First-principles data

r2SCAN+rVV10 gives GdBi<sub>3</sub>O<sub>4</sub>Cl<sub>4</sub> [Pmm2] a bulk modulus K of 61 GPa.

hybrid DFT (HSE06) predicts that K<sub>3</sub>BeF<sub>5</sub> [P-43m] has a calculated bandgap energy of 7.87 eV.

DFT-PBE predicts that ZnHf(BO<sub>3</sub>)<sub>2</sub> [R3] has an E<sub>form</sub> of -2.48 eV atom⁻¹.

an optimally tuned hybrid (PBE-based) predicts that rhombohedral PbZrO<sub>3</sub> [R3c] has a tuned fraction of short-range exact exchange of 20.0 % and a position variance ⟨r²⟩ − ⟨r⟩² of the tuning Wannier function of 2.41 Å².

r2SCAN+rVV10 predicts that rhombohedral indium rhodium chloride In₆RhCl₃ [R3̄c] has an E<sub>form</sub> of -0.55 eV atom⁻¹.

HSEsol predicts that NaLiAl<sub>2</sub>Se<sub>4</sub> [I-4] has a calculated bandgap energy of 3.89 eV.

r2SCAN+rVV10 predicts that Sr<sub>2</sub>Fe<sub>2</sub>O<sub>5</sub> [I4/mmm] has a net magnetic moment μ of 0.00 μB per atom.

DFT (r2SCAN) predicts that CaNp<sub>2</sub>B<sub>6</sub> [P6/mmm] has a shear modulus of 123.3 GPa and a Young's modulus (Y) of 285 GPa.